Relaxed structures from a DFT study of B on S's site in Ge4Se3S (P-1)

They can include metastable forms and reference structures, such as a clean host or a free molecule. Learned potentials proposed many of the starting structures, and made any amorphous part.

A periodic cell (BGe72S17Se54, charge +2, atomic moments summing to 0.6 μB), relaxed in r2SCAN+rVV10:
144
Lattice="7.2487 8.5952 -10.8559 7.1351 8.7137 10.8612 10.3895 -8.62 10.8881" pbc="T T T"
Se 7.999 9.393 -7.071
Ge 8.108 6.899 -6.648
Ge 7.656 4.607 -4.099
Ge 10.028 7.551 -4.071
Ge 12.325 10.407 -4.082
Se 9.012 10.656 -3.924
Se 10.157 4.992 -3.815
S 12.4 7.984 -3.753
Se 4.692 2.239 -1.717
Se 10.616 2.112 -1.599
Se 7.15 5.012 -1.587
Se 13.024 5.072 -1.586
Se 9.566 7.913 -1.55
Se 11.886 10.849 -1.58
Ge 8.095 1.782 -1.375
Ge 2.175 1.894 -1.447
Ge 13.92 1.914 -1.396
Ge 12.838 7.622 -1.369
Ge 9.329 10.454 -1.399
Ge 11.805 13.367 -1.448
Ge 4.646 4.745 -1.333
Ge 10.525 4.656 -1.311
Ge 7.269 7.367 -0.603
Ge 6.097 1.045 1.326
Ge 11.924 1.087 1.311
Ge 17.874 1.097 1.328
Ge 10.961 6.929 1.338
Ge 8.519 3.846 1.402
Ge 14.375 3.945 1.438
Ge 16.724 6.854 1.395
Ge 15.541 12.651 1.444
Ge 13.253 9.928 1.522
Se 3.596 0.705 1.601
Se 15.337 0.752 1.626
Se 5.997 3.597 1.614
Se 8.415 6.439 1.622
Se 9.446 0.677 1.651
Se 11.851 3.613 1.656
Se 17.765 3.6 1.71
Se 14.222 6.479 1.692
Se 16.622 9.38 1.676
Se 10.744 9.45 1.689
Se 15.517 15.176 1.716
Se 13.068 12.441 1.921
S 4.144 -2.198 3.818
S 10.057 -2.234 3.816
Se 6.479 0.731 3.843
Se 12.326 0.71 3.847
S 14.816 3.467 3.85
S 3.128 3.598 3.786
S 8.927 3.585 3.782
Se 11.241 6.532 3.848
S 7.808 9.358 3.807
Se 5.376 6.513 3.859
Se 17.132 6.488 3.894
S 13.732 9.377 3.858
Se 16.069 12.28 3.918
Ge 14.748 1.104 3.992
Ge 12.434 -1.855 4.113
Ge 6.526 -1.827 4.143
Ge 3.247 1.195 4.097
Ge 5.509 3.948 4.107
Ge 11.304 3.98 4.145
Ge 8.98 1.16 4.152
Ge 19.643 6.924 4.15
Ge 7.863 6.974 4.173
Ge 13.768 6.961 4.181
Ge 16.126 9.723 4.17
Ge 10.2 9.762 4.169
S 16.086 -1.717 4.257
Ge 17.212 3.904 4.251
Ge 12.519 12.901 4.576
B 15.724 -0.298 5.457
Ge 16.796 1.577 6.279
Ge 14.077 -1.018 6.633
Ge 19.364 4.598 6.693
Ge 7.597 4.762 6.741
Ge 13.447 4.776 6.711
Ge 15.817 7.523 6.726
Ge 9.908 7.587 6.737
Ge 12.454 10.564 6.687
Ge 6.207 -3.981 6.764
Ge 12.007 -3.974 6.758
Ge 8.595 -0.975 6.792
Ge 10.905 1.845 6.78
Ge 18.269 10.482 6.764
Se 8.722 -3.536 7.049
Se 14.545 -3.465 7.018
Se 7.625 2.215 7.015
Se 13.449 2.227 6.984
S 15.846 5.095 7.005
Se 18.352 7.922 7.042
Se 12.435 8.031 6.998
S 10.96 -0.576 7.096
S 21.764 5.084 7.084
S 9.983 5.168 7.065
S 14.81 10.904 7.1
S 20.654 10.889 7.101
Se 16.454 1.978 8.89
Se 14.038 -0.64 9.1
Se 11.641 -3.504 9.247
Se 18.822 4.979 9.17
Se 7.079 5.114 9.233
Se 12.936 5.131 9.208
Se 15.374 7.958 9.228
Se 9.484 8.054 9.235
Se 9.201 -6.418 9.261
Se 8.106 -0.635 9.276
Se 10.543 2.278 9.267
Ge 16.317 4.507 9.319
Se 21.176 8.019 9.292
Ge 13.996 1.866 9.448
Ge 10.414 4.821 9.446
Ge 11.496 -0.956 9.452
Ge 8.025 1.915 9.536
Ge 18.633 7.506 9.542
Ge 6.997 7.647 9.476
Ge 12.867 7.647 9.514
Ge 9.132 -3.867 9.551
Ge 22.323 7.051 11.537
Ge 14.257 4.002 12.219
Ge 20.21 3.983 12.239
Ge 13.025 -4.666 12.308
Ge 15.33 -1.744 12.267
Ge 11.889 1.109 12.305
Ge 17.77 1.095 12.332
Ge 16.723 6.842 12.292
Ge 10.809 6.854 12.304
Se 20.012 6.522 12.438
Se 12.844 -2.12 12.493
Se 15.244 0.779 12.499
Se 11.744 3.65 12.5
Se 17.663 3.61 12.464
Se 14.195 6.542 12.519
S 12.333 0.749 14.682
Se 14.677 3.668 14.732
Se 20.484 3.716 14.791
Ge 14.713 1.124 14.999
Ge 11.348 4.083 14.997
Ge 17.213 4.051 14.98
Ge 14.448 -1.121 17.592
Ge 16.832 1.952 17.629
Se 16.948 -0.625 17.878
S 19.221 2.329 17.945

A periodic cell (BGe32S7Se24, charge -1), relaxed in r2SCAN+rVV10:
64
Lattice="-11.7588 0.0165 -0.0215 3.5389 -2.9523 -10.8487 -3.7098 -11.5476 0.0072" pbc="T T T"
Ge -11.767 -13.448 -9.554
Ge -6.946 -7.694 -9.579
Ge -5.873 -13.45 -9.535
Ge -9.334 -10.604 -9.471
Ge -1.075 -7.662 -9.508
Ge -4.5 -4.836 -9.458
Ge -3.419 -10.581 -9.398
Ge 1.352 -4.815 -9.446
Se -8.377 -13.841 -9.254
Se -9.452 -8.069 -9.265
Se -7.032 -5.159 -9.306
Se -2.494 -13.839 -9.182
Se -0.084 -10.952 -9.196
Se -5.948 -10.918 -9.216
Se -3.575 -8.046 -9.202
Se -1.156 -5.138 -9.188
S -8.872 -10.946 -7.092
Se -6.548 -7.996 -7.057
S -9.917 -5.175 -7.087
S -4.119 -5.134 -7.073
S -2.988 -10.925 -7.024
Se -0.638 -8.011 -7.012
Se -7.609 -2.271 -7.048
Se -1.758 -2.214 -7.029
Ge -8.799 -13.361 -6.751
Ge -9.883 -7.592 -6.751
Ge -7.52 -4.823 -6.809
Ge -12.363 -10.563 -6.668
Ge -6.496 -10.542 -6.725
Ge -4.037 -7.538 -6.71
Ge -1.692 -4.735 -6.654
Ge -2.948 -13.34 -6.639
Ge -11.144 -3.976 -4.297
Ge -8.997 -1.371 -4.276
Ge -10.237 -9.783 -4.165
Ge -4.373 -9.735 -4.164
Ge -2.008 -6.948 -4.173
Ge -7.952 -6.891 -4.114
Ge -5.584 -3.921 -4.082
Ge -3.205 -1.131 -4.148
Se -10.172 -12.312 -3.864
Se -4.368 -12.26 -3.868
S -7.857 -9.365 -3.851
Se -11.26 -6.559 -3.889
S -3.143 -3.536 -3.867
S -1.985 -9.352 -3.834
Se -5.447 -6.463 -3.837
B -9.189 -3.406 -3.696
Ge -8.44 -4.021 -1.955
Se -11.901 -3.581 -1.842
Se -9.463 -0.689 -1.807
Se -10.782 -9.391 -1.673
Se -4.896 -9.365 -1.667
Se -2.48 -6.426 -1.684
Se -8.36 -6.47 -1.631
Se -6.024 -3.599 -1.594
Se -3.581 -0.664 -1.629
Ge -13.321 -9.734 -1.49
Ge -7.424 -9.677 -1.478
Ge -2.638 -3.878 -1.529
Ge -10.889 -6.853 -1.397
Ge -0.173 -1.106 -1.4
Ge -6.105 -1.038 -1.367
Ge -4.954 -6.845 -1.341

A periodic cell (BGe32S7Se24, charge -1), relaxed in r2SCAN+rVV10 with forces of up to 0.17 eV/Å left:
64
Lattice="-11.7588 0.0165 -0.0215 3.5389 -2.9523 -10.8487 -3.7098 -11.5476 0.0072" pbc="T T T"
Ge -11.752 -13.454 -9.457
Ge -5.891 -13.432 -9.53
Ge -6.911 -7.753 -9.53
Ge -9.337 -10.617 -9.419
Ge -3.436 -10.512 -9.385
Ge -1.066 -7.618 -9.441
Ge -4.463 -4.849 -9.437
Ge 1.385 -4.788 -9.384
Se -6.992 -5.198 -9.301
Se -8.383 -13.827 -9.223
Se -5.961 -10.89 -9.205
Se -9.44 -8.07 -9.246
Se -3.573 -7.966 -9.178
Se -2.485 -13.831 -9.094
Se -0.079 -10.962 -9.098
Se -1.1 -5.098 -9.075
S -8.872 -10.95 -7.043
S -3.028 -10.852 -7.006
Se -6.549 -7.998 -7.006
Se -0.627 -7.99 -6.973
S -9.761 -5.257 -7.025
S -4.203 -5.096 -7.018
Se -7.573 -2.326 -6.982
Se -1.763 -2.154 -7.002
Ge -7.307 -4.869 -6.791
Ge -6.491 -10.552 -6.704
Ge -9.838 -7.704 -6.731
Ge -4.047 -7.479 -6.666
Ge -5.072 -1.824 -6.73
Ge -2.985 -13.262 -6.589
Ge -12.409 -10.529 -6.583
Ge -1.659 -4.66 -6.517
Ge -10.911 -4.213 -4.966
Ge -6.838 -12.639 -4.195
Ge -5.383 -3.985 -4.182
Ge -10.327 -9.854 -4.082
Ge -4.424 -9.71 -4.089
Ge -7.976 -6.9 -4.095
Ge -2.084 -6.857 -4.123
Ge -9.253 -1.311 -4.134
S -2.986 -3.537 -3.955
Se -11.309 -6.589 -3.948
Se -10.315 -12.413 -3.776
Se -4.335 -12.258 -3.805
S -7.924 -9.335 -3.792
S -2.049 -9.248 -3.789
Se -5.416 -6.544 -3.831
B -9.644 -3.349 -3.54
Se -11.203 -3.529 -2.107
Ge -8.59 -3.78 -1.76
Se -8.408 -6.359 -1.651
Se -3.563 -0.618 -1.677
Se -9.505 -0.489 -1.672
Se -4.92 -9.378 -1.592
Se -10.814 -9.331 -1.619
Se -2.546 -6.307 -1.617
Ge -2.935 -3.782 -1.558
Se -5.565 -3.682 -1.61
Ge -7.459 -9.654 -1.436
Ge -13.352 -9.557 -1.437
Ge -10.894 -6.729 -1.441
Ge -5.013 -6.839 -1.316
Ge -6.012 -1.172 -1.332
Ge -0.102 -1.198 -1.315

A periodic cell (BGe32S7Se24, charge +1), relaxed in r2SCAN+rVV10 with forces of up to 0.17 eV/Å left:
64
Lattice="-11.7588 0.0165 -0.0215 3.5389 -2.9523 -10.8487 -3.7098 -11.5476 0.0072" pbc="T T T"
Ge -6.904 -7.653 -9.551
Ge -11.777 -13.426 -9.461
Ge -5.886 -13.402 -9.524
Ge -1.037 -7.641 -9.53
Ge -9.317 -10.563 -9.436
Ge -3.423 -10.563 -9.396
Ge -4.495 -4.789 -9.433
Se -9.418 -8.01 -9.257
Ge 1.365 -4.775 -9.348
Se -8.382 -13.788 -9.201
Se -5.961 -10.874 -9.212
Se -0.082 -10.909 -9.186
Se -3.533 -8.018 -9.207
Se -7.018 -5.118 -9.222
Se -1.129 -5.111 -9.193
Se -2.516 -13.82 -9.129
S -8.895 -10.896 -7.058
S -3.006 -10.891 -7.025
Se -6.51 -7.969 -7.037
Se -0.598 -8.007 -7.034
S -4.114 -5.112 -7.038
Se -7.623 -2.241 -6.974
Se -1.749 -2.175 -6.998
S -9.81 -5.194 -6.939
Ge -8.823 -13.313 -6.724
Ge -12.364 -10.532 -6.718
Ge -6.504 -10.514 -6.72
Ge -9.824 -7.677 -6.741
Ge -3.996 -7.527 -6.708
Ge -7.385 -4.772 -6.734
Ge -1.681 -4.716 -6.665
Ge -2.961 -13.319 -6.634
Ge -10.936 -4.276 -4.809
Ge -6.766 -12.705 -4.29
Ge -5.363 -4.028 -4.276
Ge -7.917 -6.962 -4.203
Ge -2.037 -6.942 -4.205
Ge -10.418 -9.742 -4.119
Ge -4.406 -9.713 -4.138
S -2.948 -3.605 -3.964
S -7.973 -9.373 -3.859
Se -11.277 -6.595 -3.905
Se -5.369 -6.55 -3.869
Se -10.501 -12.362 -3.802
Se -4.287 -12.233 -3.773
S -2.012 -9.336 -3.798
Ge -9.183 -1.46 -3.635
B -9.794 -3.455 -3.214
Se -11.43 -3.459 -1.9
Se -5.904 -3.612 -1.768
Se -3.631 -0.688 -1.784
Se -4.958 -9.342 -1.654
Se -8.325 -6.465 -1.709
Se -2.446 -6.385 -1.688
Ge -2.393 -3.868 -1.673
Se -10.838 -9.301 -1.619
Ge -7.489 -9.708 -1.501
Ge -8.411 -3.959 -1.451
Ge -13.384 -9.441 -1.438
Ge -10.823 -6.756 -1.363
Ge -4.98 -6.794 -1.35
Se -9.572 -0.453 -1.438
Ge -6.062 -1.122 -1.341
Ge -0.244 -1.056 -1.239

A periodic cell (BGe72S17Se54, charge +3), relaxed in r2SCAN+rVV10:
144
Lattice="7.2487 8.5952 -10.8559 7.1351 8.7137 10.8612 10.3895 -8.62 10.8881" pbc="T T T"
S 5.506 6.39 -7.034
Se 7.923 9.261 -7.018
Ge 7.854 6.624 -6.698
Ge 10.33 7.363 -4.897
Ge 7.508 4.761 -4.016
Se 10.076 5.04 -3.88
Se 4.29 5.069 -3.878
S 12.472 7.955 -3.883
Se 7.868 8.338 -2.958
Ge 9.08 10.553 -1.799
Se 11.719 10.79 -1.754
Se 4.69 2.107 -1.624
Se 10.552 2.259 -1.606
Se 13.031 5.084 -1.6
Ge 2.173 1.8 -1.458
Se 7.07 4.989 -1.482
Ge 12.82 7.623 -1.486
Ge 11.717 13.354 -1.463
Ge 8.021 1.876 -1.419
Ge 13.929 1.886 -1.384
Ge 4.507 4.658 -1.447
Ge 10.519 4.793 -1.36
Ge 6.871 7.331 -0.633
Ge 6.077 1.059 1.311
Ge 11.918 1.096 1.333
Ge 17.712 1.075 1.265
Ge 14.277 4.022 1.311
Ge 10.919 6.878 1.334
Ge 8.477 3.885 1.374
Ge 16.693 6.83 1.366
Ge 13.256 9.742 1.402
Ge 15.614 12.606 1.356
Se 3.55 0.671 1.589
Se 9.435 0.696 1.643
Se 15.266 0.67 1.646
Se 5.959 3.6 1.649
Se 11.794 3.638 1.641
Se 8.382 6.481 1.555
Se 14.18 6.542 1.611
Se 10.727 9.396 1.576
Se 13.109 12.271 1.636
Se 17.715 3.572 1.728
Se 16.627 9.339 1.744
Se 15.566 15.168 1.696
S 3.103 3.591 3.696
S 14.681 3.633 3.74
S 10.037 -2.209 3.825
Se 6.481 0.733 3.826
S 8.896 3.613 3.755
Se 5.394 6.529 3.841
Se 11.219 6.525 3.836
S 7.814 9.37 3.797
S 13.653 9.37 3.792
S 4.216 -2.25 3.871
Se 12.348 0.736 3.856
Se 17.144 6.412 3.936
Se 16.026 12.287 3.867
Ge 3.268 1.191 4.043
Ge 16.94 3.959 4.032
Ge 8.994 1.193 4.121
Ge 14.796 1.171 4.076
Ge 5.48 3.966 4.125
Ge 11.265 3.978 4.14
Ge 7.895 6.978 4.109
Ge 13.735 6.953 4.124
Ge 10.225 9.715 4.086
Ge 6.657 -1.807 4.163
Ge 12.425 -1.846 4.198
Ge 16.005 9.745 4.216
Ge 18.569 12.566 4.171
Ge 12.656 12.656 4.159
Ge 17.449 2.019 5.773
Ge 12.229 -3.979 6.749
Ge 14.826 -0.121 6.738
Ge 5.14 1.79 6.655
Se 19.644 2.607 6.678
Ge 7.576 4.79 6.748
Ge 13.461 4.799 6.737
Ge 19.391 5.124 6.718
Ge 9.915 7.561 6.747
Ge 12.311 10.626 6.746
Ge 6.227 -3.955 6.77
Ge 8.676 -1.004 6.752
Ge 10.97 1.754 6.768
Ge 15.775 7.638 6.768
Ge 18.262 10.603 6.766
Se 8.743 -3.55 7.013
Se 7.625 2.241 7.001
S 15.84 5.175 7.015
Se 12.429 7.995 6.986
S 11.061 -0.65 7.094
Se 13.492 2.178 7.12
S 9.964 5.13 7.059
S 21.747 5.295 7.074
Se 18.299 8.057 7.053
S 20.646 10.934 7.104
S 14.699 11.035 7.078
B 16.634 0.883 7.464
Se 16.382 2.166 9.103
Se 8.088 -0.629 9.223
Se 14.137 -0.637 9.156
Se 7.011 5.102 9.226
Se 12.938 5.077 9.21
Se 18.802 5.099 9.216
Se 9.47 7.974 9.24
Se 9.22 -6.389 9.301
Se 11.679 -3.537 9.251
Se 10.506 2.231 9.251
Ge 16.269 4.77 9.339
Se 15.336 8.033 9.255
Se 21.22 8.057 9.302
Ge 11.594 -1.006 9.427
Ge 10.399 4.771 9.416
Ge 9.162 -3.842 9.499
Ge 7.985 1.903 9.494
Ge 6.961 7.633 9.512
Ge 12.823 7.636 9.468
Ge 18.712 7.674 9.562
Ge 13.91 1.843 9.665
Ge 13.037 -4.692 12.225
Ge 20.156 4 12.217
Ge 15.331 -1.724 12.282
Ge 11.893 1.093 12.331
Ge 17.771 1.126 12.33
Ge 14.268 4.003 12.254
Ge 22.601 6.813 12.33
Ge 10.834 6.856 12.312
Ge 16.733 6.862 12.323
Se 12.853 -2.151 12.461
Se 15.238 0.785 12.534
Se 11.748 3.634 12.529
Se 17.627 3.653 12.472
Se 14.194 6.545 12.536
Se 20.085 6.526 12.548
S 12.341 0.698 14.698
Se 20.541 3.646 14.72
Se 14.666 3.672 14.749
Ge 12.478 -1.723 14.979
Ge 14.72 1.12 15.043
Ge 17.21 4.074 14.998
Ge 14.444 -0.883 17.678
Ge 16.922 1.972 17.662
Se 16.954 -0.582 17.918
S 19.29 2.272 17.944

A periodic cell (BGe32S7Se24, charge +3), relaxed in r2SCAN+rVV10 with forces of up to 0.18 eV/Å left:
64
Lattice="-11.7588 0.0165 -0.0215 3.5389 -2.9523 -10.8487 -3.7098 -11.5476 0.0072" pbc="T T T"
Ge -11.804 -13.437 -9.481
Ge -5.916 -13.428 -9.527
Ge -6.923 -7.672 -9.52
Ge -1.063 -7.655 -9.512
Ge -9.338 -10.596 -9.431
Ge -3.44 -10.641 -9.419
Ge -4.536 -4.76 -9.399
Ge 1.391 -4.78 -9.398
Se -3.547 -8.055 -9.281
Se -9.421 -8.026 -9.263
Se -8.413 -13.813 -9.166
Se -2.538 -13.811 -9.187
Se -5.97 -10.913 -9.221
Se -0.104 -10.924 -9.179
Se -1.136 -5.139 -9.206
Se -7.017 -5.152 -9.122
S -8.906 -10.92 -7.058
Se -0.635 -8.001 -7.054
S -3.013 -10.911 -7.047
Se -6.498 -8.056 -7.008
S -3.984 -5.2 -6.968
S -9.941 -5.132 -7.029
Se -7.675 -2.221 -6.962
Se -1.764 -2.228 -7.017
Ge -9.893 -7.549 -6.771
Ge -1.6 -4.739 -6.756
Ge -8.86 -13.319 -6.694
Ge -2.944 -13.334 -6.68
Ge -12.374 -10.551 -6.712
Ge -6.501 -10.61 -6.725
Ge -3.953 -7.686 -6.73
Ge -7.584 -4.727 -6.697
Ge -5.091 -4.304 -4.723
Ge -7.83 -7.119 -4.502
Ge -0.242 -3.996 -4.274
Ge -10.354 -9.79 -4.154
Ge -4.419 -9.778 -4.143
Ge -2.173 -7.018 -4.127
Ge -3.038 -1.274 -4.125
S -7.939 -9.457 -3.856
Se -5.349 -6.689 -3.913
Se -11.48 -6.415 -3.892
Ge -9.029 -1.47 -3.916
Se -10.309 -12.336 -3.756
S -2.021 -9.405 -3.778
Se -4.28 -12.284 -3.749
S -2.722 -3.73 -3.653
B -9.459 -2.67 -2.134
Se -8.426 -6.319 -1.923
Se -5.73 -3.613 -1.913
Se -11.303 -3.461 -1.761
Se -10.829 -9.203 -1.672
Se -4.977 -9.444 -1.649
Se -2.574 -6.596 -1.558
Se -3.554 -0.721 -1.64
Ge -7.485 -9.736 -1.461
Ge -13.303 -9.46 -1.455
Ge -10.911 -6.632 -1.403
Ge -8.033 -4.034 -1.366
Se -9.478 -0.713 -1.383
Ge -5.115 -6.945 -1.331
Ge -5.997 -1.136 -1.293
Ge -0.269 -1.026 -1.22
Ge -2.93 -4.159 -1.125

A periodic cell (BGe72S17Se54, charge +3), relaxed in r2SCAN+rVV10:
144
Lattice="7.2487 8.5952 -10.8559 7.1351 8.7137 10.8612 10.3895 -8.62 10.8881" pbc="T T T"
S 5.522 6.383 -7.047
Se 7.833 9.285 -6.942
Ge 7.887 6.75 -6.729
Ge 10.371 9.717 -6.709
Ge 7.73 4.504 -4.373
Ge 10.238 7.475 -4.308
Se 10.19 4.966 -3.842
S 12.565 7.908 -3.773
Se 7.065 5.197 -1.8
Se 4.712 2.293 -1.66
Se 9.675 7.934 -1.696
Se 10.627 2.136 -1.634
Se 13.053 4.99 -1.622
Se 11.959 10.805 -1.609
Ge 7.356 7.532 -1.461
Ge 2.202 1.839 -1.401
Ge 8.135 1.797 -1.378
Ge 13.952 1.76 -1.408
Ge 4.53 4.853 -1.4
Ge 13.049 7.489 -1.408
Ge 11.782 13.347 -1.423
Ge 10.534 4.664 -1.309
Ge 9.482 10.482 -1.286
Ge 11.946 1.04 1.339
Ge 6.055 1.038 1.355
Ge 17.831 1.006 1.419
Ge 8.498 3.889 1.429
Ge 14.395 3.875 1.44
Ge 10.909 6.8 1.384
Ge 16.769 6.797 1.397
Ge 15.658 12.568 1.402
Ge 13.318 9.668 1.458
Se 9.442 0.64 1.622
Se 5.97 3.577 1.64
Se 11.855 3.574 1.643
Se 8.399 6.426 1.619
Se 14.271 6.429 1.609
Se 15.324 0.65 1.66
Se 3.555 0.659 1.662
Se 17.739 3.537 1.702
Se 10.79 9.333 1.671
Se 16.674 9.325 1.657
Se 13.157 12.214 1.666
Se 15.595 15.097 1.689
S 10.078 -2.271 3.843
S 3.057 3.534 3.814
S 8.945 3.532 3.79
S 14.804 3.533 3.807
Se 5.42 6.457 3.841
S 7.877 9.287 3.812
S 13.75 9.294 3.821
S 4.184 -2.242 3.882
Se 6.485 0.704 3.861
Se 12.357 0.696 3.852
Se 17.179 6.441 3.863
Se 11.299 6.46 3.872
Se 10.19 12.247 3.862
Se 16.093 12.207 3.91
Ge 12.444 -1.844 4.081
Ge 9.016 1.114 4.11
Ge 14.89 1.112 4.139
Ge 5.453 3.908 4.131
Ge 11.326 3.907 4.125
Ge 7.944 6.86 4.122
Ge 13.821 6.868 4.108
Ge 16.129 9.641 4.149
Ge 12.699 12.662 4.136
Ge 6.571 -1.829 4.177
Ge 17.192 3.884 4.171
Ge 10.253 9.685 4.154
Ge 8.863 -1.23 6.51
Ge 13.884 -1.049 6.57
Ge 6.201 -4.056 6.71
Ge 11.106 1.778 6.729
Ge 7.584 4.736 6.744
Ge 13.42 4.831 6.739
Ge 15.815 7.592 6.698
Ge 12.398 10.548 6.741
Ge 18.276 10.493 6.714
Ge 11.923 -4.06 6.784
Ge 5.154 1.755 6.751
Ge 19.295 4.687 6.76
Ge 9.916 7.576 6.765
Se 8.745 -3.696 7.001
Se 14.406 -3.475 6.997
Ge 16.856 1.461 6.96
Se 7.658 2.175 7.011
S 15.829 5.161 7.021
Se 6.579 7.905 7.019
Se 12.45 8.008 7.046
Se 18.335 7.954 7.005
Se 19.313 2.115 7.128
Se 13.575 2.298 7.069
S 9.971 5.143 7.064
S 21.687 5.051 7.101
S 14.8 10.858 7.107
S 20.649 10.854 7.068
S 11.364 -0.711 7.158
B 16.342 0.237 8.767
Se 8.391 -0.753 9.067
Se 14.481 -0.537 9.071
Se 9.214 -6.524 9.244
Se 10.59 2.244 9.208
Se 7.062 5.064 9.235
Se 12.903 5.13 9.237
Se 18.719 5.138 9.242
Se 15.389 7.931 9.246
Se 21.248 7.95 9.249
Se 11.531 -3.551 9.313
Se 9.504 8.008 9.262
Ge 10.37 4.787 9.424
Ge 16.207 5.137 9.365
Ge 8.119 1.791 9.484
Se 16.413 2.178 9.454
Ge 6.988 7.605 9.526
Ge 12.842 7.654 9.541
Ge 18.748 7.677 9.516
Ge 9.031 -4.019 9.55
Ge 11.107 -1.103 9.578
Ge 13.847 1.949 9.59
Ge 15.4 -1.802 12.246
Ge 14.282 3.962 12.248
Ge 13.017 -4.733 12.331
Ge 17.811 1.032 12.349
Ge 11.956 1.068 12.33
Ge 20.181 3.933 12.254
Ge 16.73 6.823 12.338
Ge 22.635 6.828 12.326
Ge 10.874 6.84 12.362
Se 12.901 -2.181 12.49
Se 11.777 3.612 12.525
Se 17.676 3.568 12.533
Se 20.1 6.485 12.519
Se 15.287 0.724 12.572
Se 14.213 6.499 12.561
S 12.368 0.688 14.688
Se 14.717 3.618 14.728
Ge 12.456 -1.74 14.984
Ge 11.385 4.019 15.021
Ge 17.248 3.98 15.012
Ge 14.748 1.065 15.052
Ge 14.433 -1.117 17.611
Ge 16.884 1.829 17.614
S 19.251 2.27 17.979

A periodic cell (BGe32S7Se24, charge +3), relaxed in r2SCAN+rVV10:
64
Lattice="-11.7588 0.0165 -0.0215 3.5389 -2.9523 -10.8487 -3.7098 -11.5476 0.0072" pbc="T T T"
Ge -5.911 -13.398 -9.555
Ge -6.997 -7.563 -9.551
Ge -0.998 -7.628 -9.553
Ge -11.758 -13.421 -9.468
Ge -3.435 -10.597 -9.461
Ge -9.316 -10.546 -9.419
Ge 1.311 -4.721 -9.38
Se -5.964 -10.861 -9.276
Se -9.452 -7.971 -9.258
Se -3.54 -7.996 -9.266
Ge -4.617 -4.699 -9.317
Se -2.524 -13.758 -9.225
Se -8.414 -13.732 -9.172
Se -0.076 -10.908 -9.211
Se -1.177 -5.106 -9.183
Se -7.121 -5.075 -9.122
S -8.877 -10.898 -7.051
S -3.001 -10.871 -7.094
Se -6.495 -8.033 -7.017
Se -0.647 -7.98 -7.045
S -4.137 -5.067 -6.962
Se -1.767 -2.164 -7.035
S -9.937 -5.126 -6.949
Se -7.68 -2.173 -6.941
Ge -6.468 -10.611 -6.756
Ge -9.918 -7.607 -6.767
Ge -8.851 -13.294 -6.683
Ge -2.967 -13.301 -6.735
Ge -12.356 -10.52 -6.743
Ge -7.528 -4.677 -6.663
Ge -1.695 -4.667 -6.679
Ge -4.021 -7.449 -6.615
Ge -7.727 -7.172 -4.824
Ge 0.628 -4.185 -4.828
Ge -3.019 -1.183 -4.292
Ge -4.353 -9.827 -4.171
Ge -2.153 -6.979 -4.198
Ge -5.332 -4.065 -4.218
Ge -10.386 -9.775 -4.086
Se -11.426 -6.609 -4.023
Se -4.203 -12.358 -3.859
S -7.959 -9.4 -3.893
Se -5.351 -6.594 -3.9
S -2.928 -3.617 -3.922
S -1.981 -9.37 -3.847
Se -10.488 -12.516 -3.712
B -9.882 -3.826 -3.072
Ge -8.707 -2.078 -2.767
Se -8.739 -5.425 -2.43
Se -3.51 -0.615 -1.762
Se -4.858 -9.438 -1.68
Se -2.455 -6.45 -1.65
Se -11.465 -3.558 -1.713
Se -10.778 -9.225 -1.642
Ge -2.5 -3.923 -1.589
Se -5.511 -3.627 -1.583
Ge -7.393 -9.644 -1.524
Ge -13.325 -9.437 -1.503
Ge -10.981 -6.627 -1.531
Ge -4.968 -6.925 -1.361
Ge -0.305 -1.097 -1.355
Se -9.64 -0.463 -1.31
Ge -5.873 -1.109 -1.238
Ge -7.837 -3.784 -0.723

A periodic cell (BGe32S7Se24, charge +2, atomic moments summing to 0.7 μB), relaxed in r2SCAN+rVV10 with forces of up to 0.14 eV/Å left:
64
Lattice="-11.7588 0.0165 -0.0215 3.5389 -2.9523 -10.8487 -3.7098 -11.5476 0.0072" pbc="T T T"
Ge -11.852 -13.371 -9.533
Ge -5.885 -13.427 -9.526
Ge -6.964 -7.712 -9.497
Ge -9.339 -10.62 -9.401
Ge -3.435 -10.538 -9.394
Ge -1.096 -7.66 -9.447
Ge -4.469 -4.854 -9.366
Ge 1.328 -4.798 -9.385
Se -8.389 -13.849 -9.228
Se -5.957 -10.891 -9.24
Se -9.469 -8.082 -9.188
Se -3.604 -8.007 -9.197
Se -7.015 -5.172 -9.181
Se -2.544 -13.796 -9.125
Se -1.179 -5.132 -9.147
Se -0.098 -10.93 -9.007
S -8.832 -10.97 -7.05
S -3.081 -10.879 -6.983
Se -6.53 -8.018 -6.971
S -9.94 -5.17 -7.049
S -4.081 -5.129 -6.974
Se -7.553 -2.352 -6.961
Se -1.771 -2.188 -6.997
Se -0.685 -7.966 -6.92
Ge -3.001 -13.287 -6.668
Ge -6.45 -10.578 -6.728
Ge -9.917 -7.581 -6.707
Ge -3.998 -7.575 -6.694
Ge -7.565 -4.91 -6.737
Ge -4.981 -1.826 -6.745
Ge -1.673 -4.737 -6.633
Ge -0.742 -10.512 -6.538
Ge -8.581 -1.327 -4.883
Ge -7.787 -7.003 -4.366
Ge -5.334 -4.053 -4.255
Ge -10.205 -9.656 -4.173
Ge -4.333 -9.767 -4.11
Ge -1.95 -6.885 -4.149
Ge -3.111 -1.185 -4.096
Ge 0.415 -3.461 -3.979
Se -10.074 -12.199 -3.93
S -1.936 -9.407 -3.861
Se -11.255 -6.288 -3.898
S -7.826 -9.349 -3.809
Se -5.321 -6.562 -3.817
S -3.033 -3.628 -3.755
Se -4.315 -12.327 -3.709
B -9.455 -2.548 -3.354
Ge -8.241 -3.932 -2.449
Se -8.413 -6.19 -1.767
Se -9.441 -1.154 -1.793
Se -10.781 -9.31 -1.699
Ge -13.228 -9.926 -1.62
Se -4.854 -9.406 -1.585
Se -2.452 -6.542 -1.593
Se -6.049 -3.529 -1.646
Se -3.608 -0.644 -1.602
Ge -10.949 -6.7 -1.469
Se -11.999 -3.588 -1.533
Ge -7.398 -9.66 -1.421
Ge -2.722 -4.018 -1.368
Ge -6.143 -0.971 -1.389
Ge -4.954 -6.891 -1.296
Ge -0.192 -1.122 -1.175
